| compound | space group | case | functional | remark | nuclear quadrupole coupling constant of ¹⁷O [MHz] | local spin population from Voronoi analysis [electrons] |
|---|---|---|---|---|---|---|
| low quartz (SiO2) | - | fluorine-magnesium pair (F_O–Mg_Si), charge 0, spin 1/2, about C1 symmetry, nucleus: O with 2 Si at 1.60 to 1.62 Å, 2.56 Å from the atom with the most spin | r²SCAN on HSE06 geometries | HSE06, which gave the structure, may spread the hole too far | -4.69 | 0.043 |
| orthorhombic HfO2 | Pca2_1 | vacancy-vacancy pair (V_O–V_O), charge +1, spin 1/2, on the O site with 3 Hf at a mean 2.10 Å and the O site with 4 Hf at a mean 2.18 Å, about C1 symmetry, nucleus: O with 4 Hf at 2.12 to 2.29 Å, 2.12 Å from the atom with the most spin | r²SCAN on HSE06 geometries | the electron may be partly the host's own | -1.19 | 0.012 |